r2SCAN predicts that Ti6Ga2O [Fm-3m] has a volume of 14.8 Å³ per atom.
SCAN+rVV10 gives orthorhombic PdO₂F [C222₁, No. 20] (remark: doubtful: it includes the strain energy of another functional's geometry) a formation energy of -0.65 eV per atom.